triclinic thorium hafnium titanium oxide Th14Hf7TiO44 in P1, triclinic was studied in HSE06 hybrid DFT, where its theoretical electronic band gap equals 5.13 eV.
CaSi2P2O2 in Fdd2 was studied in r2SCAN meta-GGA, where its theoretical electronic band gap equals 2.34 eV.
Within r2SCAN+rVV10, trigonal vanadium(II) fluoride in P-3m1, trigonal is found to have a theoretical electronic band gap of 2.38 eV.
Within r2SCAN+rVV10, tetragonal arsenic pentafluoride in I4/m, tetragonal is found to have a theoretical electronic band gap of 5.08 eV.
Within HSE06 hybrid DFT, HfZrO4 in P-4m2 is found to have a theoretical electronic band gap of 5.97 eV.
Within DD-r2SCANH, tetragonal Ca4OP2 in I4/mmm, tetragonal is found to have a theoretical electronic band gap of 2.43 eV.
Within HSE06 hybrid DFT, tetragonal Bi2CdGe in I-42d, tetragonal is found to have a theoretical electronic band gap of 0.00 eV.
monoclinic palladium telluride Pd5Te4 in C2/m, monoclinic was studied in r2SCAN+rVV10, where its theoretical electronic band gap equals 0.00 eV.